DFT results

RPBE gives the Σ13 (31-40) twin boundary in WC-type MoP (remark: not checked against measurements) a grain boundary energy of 1.099 J/m^2.
r2SCAN gives the asymmetric 27.8° grain boundary (2 -8 7)/(-10 4 1) (Σ13) in CsCl-type IrAl (remark: not checked against measurements) a grain boundary energy of 1.67 J/m^2.
r2SCAN gives the Σ83 (735)[11-2] symmetric tilt grain boundary in bcc W (remark: this method missed its lab check) a grain boundary energy of 2.739 J/m^2 and an interfacial excess volume per unit area of 0.28 Å.
r2SCAN predicts that the Σ7 (321)[-111] symmetric tilt grain boundary in bcc Mo (remark: this method missed its lab check) has a grain boundary energy of 1.988 J/m^2 and an interfacial excess volume per unit area of 0.24 Å.